bare Ru(0001) slab, reaction [C7H5O]* + Ru(tmm)(CO)3 → [C7H5O]Ru(tmm)(CO)2* + CO (Ru(tmm)(CO)3 = tricarbonyl(trimethylenemethane)ruthenium) at a full inhibitor layer of benzaldehyde (bound by benzaldehyde → C7H5O* + ½ H2; 2.5 per nm²), less one molecule per cell,, supercell area of 1.57 nm²
functional: r2SCAN+rVV10
reacting Ru-O distance at the transition state: 2.68 Å
reacting Ru-C distance at the transition state: 2.71 Å